First-principles data

compound	space group	functional	computed direct band gap [eV]	computed Eg (with SOC) [eV]
orthorhombic Sr2PdF6	Cmce	HSE06 hybrid DFT	3.98	3.90